DFT results

Formula & Symmetry & Theory & Result \\
\hline
MgMn$_{2}$O$_{6}$W & P2$_{1}$/c, monoclinic & r2SCAN+U & avg. on-site spring constant k of Mg 163 N/m; avg. on-site spring constant k of Mn 121 N/m; avg. on-site spring constant k of W 584 N/m; avg. on-site spring constant k of O 211 N/m \\
Ba3Fe2TeO9 & P63mc & r2SCAN+U & avg. on-site spring constant k of Ba 103 N/m; avg. on-site spring constant k of Fe 246 N/m; avg. on-site spring constant k of Te 731 N/m; avg. on-site spring constant k of O 175 N/m \\
Pr(SO4)Cl & No. 14 & r²SCAN & avg. on-site spring constant k of Pr 169 N/m; avg. on-site spring constant k of S 1239 N/m; avg. on-site spring constant k of Cl 74 N/m; avg. on-site spring constant k of O 364 N/m \\
AlGaMgTe$_{4}$ & I$\bar{4}$, tetragonal & r2SCAN+rVV10 & avg. on-site spring constant k of Mg 80 N/m; avg. on-site spring constant k of Ga 125 N/m; avg. on-site spring constant k of Al 138 N/m; avg. on-site spring constant k of Te 107 N/m \\
LaOPZn & P4/nmm, tetragonal & r²SCAN & avg. on-site spring constant k of La 181 N/m; avg. on-site spring constant k of Zn 79 N/m; avg. on-site spring constant k of P 114 N/m; avg. on-site spring constant k of O 142 N/m \\
F$_{6}$PbZn & R$\bar{3}$, rhombohedral & r²SCAN & avg. on-site spring constant k of Pb 454 N/m; avg. on-site spring constant k of Zn 172 N/m; avg. on-site spring constant k of F 112 N/m \\
orthorhombic MnO$_{3}$Y & - & r2SCAN+U & avg. on-site spring constant k of Y 211 N/m; avg. on-site spring constant k of Mn 333 N/m; avg. on-site spring constant k of O 178 N/m \\
B$_{3}$Ba$_{3}$InO$_{9}$ & R$\bar{3}$, rhombohedral & r²SCAN & avg. on-site spring constant k of Ba 111 N/m; avg. on-site spring constant k of In 259 N/m; avg. on-site spring constant k of B 596 N/m; avg. on-site spring constant k of O 285 N/m \\
As$_{2}$PtSi$_{3}$ & P1, triclinic & r²SCAN & avg. on-site spring constant k of Pt 247 N/m; avg. on-site spring constant k of Si 203 N/m; avg. on-site spring constant k of As 210 N/m \\
chalcopyrite AgAlS2 & I-42d & r²SCAN & avg. on-site spring constant k of Ag 45 N/m; avg. on-site spring constant k of Al 203 N/m; avg. on-site spring constant k of S 156 N/m \\
RbNaTiO3 & C2/c & r²SCAN & avg. on-site spring constant k of Rb 45 N/m; avg. on-site spring constant k of Na 70 N/m; avg. on-site spring constant k of Ti 482 N/m; avg. on-site spring constant k of O 194 N/m \\
Nb$_{3}$S$_{6}$V & P6$_{3}$22, hexagonal & r²SCAN & avg. on-site spring constant k of Nb 325 N/m; avg. on-site spring constant k of V 171 N/m; avg. on-site spring constant k of S 193 N/m \\
Ca$_{6}$O$_{8}$Ti & Fm$\bar{3}$m, cubic & r²SCAN & avg. on-site spring constant k of Ca 154 N/m; avg. on-site spring constant k of Ti 306 N/m; avg. on-site spring constant k of O 150 N/m \\
NiO$_{3}$Sr & Pm$\bar{3}$m, cubic & r2SCAN+U & avg. on-site spring constant k of Sr 90 N/m; avg. on-site spring constant k of Ni 243 N/m; avg. on-site spring constant k of O 95 N/m \\
Ta2VO6 & P42/mnm & r2SCAN+U & avg. on-site spring constant k of Ta 433 N/m; avg. on-site spring constant k of V 217 N/m; avg. on-site spring constant k of O 224 N/m \\
AsBaS$_{4}$Tl & P2$_{1}$/m, monoclinic & r2SCAN+rVV10 & avg. on-site spring constant k of Tl 23 N/m; avg. on-site spring constant k of Ba 68 N/m; avg. on-site spring constant k of As 325 N/m; avg. on-site spring constant k of S 113 N/m \\